Simulation summary

According to MS1, molybdenum on the tungsten site in WMn4Ru in F-43m (sublattice concentration 1/4) (remark: doubtful: the average over energy may be far from the value at the Fermi level itself, and can even change the other way) has a density of states N(E) averaged over approximately E_F ± 0.4 eV of 1.082 states/eV per atom.